Computed values

BEEF-vdW gives Fe2Ni5Pd5 in Pmm2 (ordered, space group Pmm2, 67% unlike pairs) (remark: doubtful: it includes the strain energy of another functional's geometry) an energy per atom referenced to the Pmmm-ordered phase with 67% unlike pairs of 2.661 meV atom⁻¹.